GGA-PBEsol gives a neutral Ge interstitial in BaPd6Ge4 in P-6m2 (33-atom cell) a density of states within about 0.4 eV of the Fermi level of 0.423 states/eV per atom.

AFQMC predicts that calcium mercury oxide (CaHgO₂) in #12 has a cohesive energy of 3.875 eV/atom.